At the DFT-PBEsol level, cubic Co4 La3 Sc1 Te4 (P$\bar{4}$3m) (remark: doubtful: it includes the strain energy of another functional's geometry) shows an enthalpy of mixing ΔH$_{mix}$ from the F$\bar{4}$3m end members ScCoTe and LaCoTe of 45.58 meV atom⁻¹.